Q: What does r2SCAN give for In5IrLa3 (space group P-62m)?
A: The compression modulus is 65 GPa.

Q: What does r2SCAN give for tetragonal TBCCO-2201?
A: The compression modulus is 83 GPa.